[r²SCAN] Ba₁₆Cu₁₅GaO₂₄ (space group Cm): crystallographic density D_x = 5.05 g/cc, decomposition energy (negative if stable) = 93 meV/atom, E_coh = 4.73 eV atom⁻¹